{"compound": "SiGe (F-43m) with Sb replacing 1.56% of the Ge atoms (3.7×10²⁰ cm⁻³)", "system": "ordered alloy, periodically repeated neutral dopants, lattice constants fixed at the undoped r2SCAN values, no SOC", "method": "LAK on r2SCAN geometries", "remark": "the same calculation in HSE06 missed its lab check", "computed change in the band gap on doping (between the host-like band edges) [eV]": -0.012}
{"compound": "interstitial Cl in amorphous In-Ga-Zn oxide (In:Ga:Zn = 4:1:1)", "system": "at a site where it rests at charge -1 as a chloride ion, with Cl bonded to In at 2.61 Å, In at 2.65 Å, In at 2.91 Å, In at 2.92 Å, Fermi level at the conduction band minimum, against ½Cl2", "method": "DFT-HSE06", "remark": "a learned potential made the glass; not checked against measurements; one site in one model; includes a lasting rearrangement of the glass", "formation energy (charge -1) [eV]": -0.08}